Computed values

| formula | symmetry | system | method | remark | result |
|---|---|---|---|---|---|
| Cu2HgSnTe4 | I-42m | In substituting for Cu, 1 in 8 | DFT-HSE06 | - | computed gap between filled and empty levels 0.000 eV |
| FeIr₂Rh | #25 | (110)-oriented surface, 6.5 Å thick | DFT-HSE06 | not the ground state; doubtful | work function 5.03 eV |
| ZrFeSb | #186 | (101̄0)-oriented surface, 11.2 Å thick | DFT-HSE06 | - | net magnetic moment 0.70 μB/atom |
| SnGe₃O₈ | #10 | neutral O monovacancy (site 4 of 4), pure-element reservoirs, 48-atom supercell | DFT-r2SCAN | - | formation energy 5.15 eV |
| Sc₃CuAg₂Se₆ | #162 | - | DFT (LDA) | - | volume 19.7 Å³/atom |
| Y₈Si₃Te₄Se | #166 | neutral Y monovacancy (next to 3 Si and 3 Te), 32-atom simulation cell | DFT-HSE06 | - | density of states within about 0.4 eV of the Fermi level 0.237 states/eV per atom |
| ScGeO | #129 | (100)-oriented surface, 5.5 Å thick | DFT-PBEsol | doubtful | density of states within about 0.2 eV of the Fermi level 0.269 states/eV per atom |
| NbRhPt3 | - | (001) film, about 8 Å thick ({110} on the underlying tetragonal axes), with Ta for the outermost Nb | DFT-PBEsol | - | density of states within about 0.2 eV of the Fermi level 0.801 states/eV per atom |
| TaW₄Mo₅ | #123 | (101)-oriented surface, 12.4 Å thick | DFT-r2SCAN | - | work function 3.94 eV |
| TaWSiC₃ | #8 | - | PET-OMAD-S (machine-learned potential) | - | shear modulus (Hill average) 67.13 GPa; Young's modulus (Hill average) 183.2 GPa; Poisson's ratio (Hill average) 0.364; longitudinal speed of sound in a polycrystal 5.718 km/s; transverse speed of sound in a polycrystal 2.642 km/s; elastic Debye temperature 383.4 K |
| MnFe₂Ni | #139 | (100)-oriented surface, 6.9 Å thick | DFT-r2SCAN | - | density of states within about 0.2 eV of the Fermi level 0.819 states/eV per atom; spin polarisation near the Fermi level -67.45 %; largest spin moment on one atom 3.886 μB |
| Cd₅Zn₂S₆Se | #160 | neutral Se self-interstitial, 42-atom simulation cell | optB88-vdW | - | computed gap between filled and empty levels 0.191 eV |